Computed values

[HSE06] ordered CdGe₀.₅Si₀.₅P₂ in #82: theoretical smallest direct gap = 2.08 eV